adsorbed Mg cluster of size n = 3 on Cu(111), most stable three-dimensional or standing geometry by r2SCAN+rVV10 (remark: the program warned about an electronic state) → min. d(Mg–Mg), intracluster 2.99 angstrom, d_min to surface Cu 2.58 angstrom, qB(cluster) 1.14 e, net Hirshfeld spin moment of the cluster 0.1 μB, adhesion energy relative to the free cluster frozen in its supported geometry (positive = bound) 2.72 eV
Mg ad-cluster of 5 atoms on Si(111) with full H termination, one H to each top Si atom, most stable horizontal arrangement by r2SCAN+rVV10 (remark: the flat form may be barely stable, or a saddle) → min. d(Mg–Mg), intracluster 3.00 angstrom, d_min to surface H 2.38 angstrom, qB(cluster) 1.07 e, net Hirshfeld spin moment of the cluster 0.0 μB, adhesion energy relative to the free cluster frozen in its supported geometry (positive = bound) 1.11 eV
Mg_5/graphene, most stable three-dimensional or standing geometry by r2SCAN+rVV10 → min. d(Mg–Mg), intracluster 2.92 angstrom, d_min to surface C 2.54 angstrom, qB(cluster) 1.08 e, net Hirshfeld spin moment of the cluster 0.8 μB, adhesion energy relative to the free cluster frozen in its supported geometry (positive = bound) 1.07 eV
a 5-atom Mg cluster on W(110), lowest flat-lying form by r2SCAN+rVV10 → min. d(Mg–Mg), intracluster 3.07 angstrom, d_min to surface W 2.77 angstrom, qB(cluster) 5.79 e, net Hirshfeld spin moment of the cluster 0.0 μB, adhesion energy relative to the free cluster frozen in its supported geometry (positive = bound) 11.13 eV
a 6-atom Mg cluster on monolayer WSe2, lowest heaped or upright form by r2SCAN+rVV10 → min. d(Mg–Mg), intracluster 2.91 angstrom, d_min to surface Se 2.88 angstrom, net Hirshfeld spin moment of the cluster 0.0 μB, adhesion energy relative to the free cluster frozen in its supported geometry (positive = bound) 1.87 eV